At the HSE06 level, B on Si's site next to Ga on Si's site in diamond cubic Si (space group Fd-3m) (charge -1, spin 1/2, about C3v symmetry, nucleus: Si with 4 Si at 2.36 to 2.40 Å, 3.63 Å from the atom with the most spin, mean of 3 alike) (remark: probably depends on the cell's size; the isotropic part lacks core polarization) shows an eigenvalue of A(²⁹Si) closest to zero of -14.5 MHz, a ²⁹Si hyperfine parameter A<sub>2</sub> (principal values ordered by magnitude) of -14.8 MHz and a largest-magnitude principal component of A(²⁹Si) of -33.9 MHz.